According to r2SCAN, the (100) facet of AgCuNiSn (space group Pmn21, orthorhombic) (t_film = 4.5 Å) has a calculated band gap of 0.00 eV.
According to r2SCAN, LuAlO3 (space group R3c, rhombohedral) has a formation energy of -3.56 eV/atom.
At the PBEsol level, the point defect Sn_{Al} in ZnAl2O4 spinel (1 out of 8) shows a substitution energy of 6.29 eV.
According to r2SCAN, AgCuSn (space group I4/mmm) has a volume of 18.4 Å³/atom.
At the rVV10 level, a neutral Sn vacancy (next to 3 Ge and 1 Si) in Sn2SiGe7 (space group Cm) (30-atom cell) shows a density of states within about 0.4 eV of the Fermi level of 0.233 states/eV per atom.
According to PBEsol, the (100) facet of ZrTiO4 (space group I-4m2, tetragonal) (t_film = 5.9 Å) has an electron affinity of 4.13 eV.
According to BLYP+D3(BJ), Li16SBr11Cl4 (space group P1, triclinic) (remark: doubtful) has a calculated widest gap near the Fermi level of 5.136 eV and a calculated gap between filled and empty levels of 0.211 eV.
According to PW91, a slab model of the (110) surface of Ca (film thickness ~10 Å) has a density of states within about 0.2 eV of the Fermi level of 1.383 states/eV per atom.